Calculated properties

r²SCAN predicts that HfSn2SiO8 in Cmm2 has an aggregate shear-wave velocity V_S of 4.106 km/s and an elastic Debye temperature θ_D of 611.8 K. SevenNet-l3i5+D3(BJ) (machine-learned potential) gives MgZnHfO₄ in Cm an aggregate shear-wave velocity V_S of 2.842 km/s and an elastic Debye temperature θ_D of 404.7 K.